Sc$_2$CoSiGe (C2/m, no. 12) by DFT-r2SCAN -> volume 16.3 Å³ per atom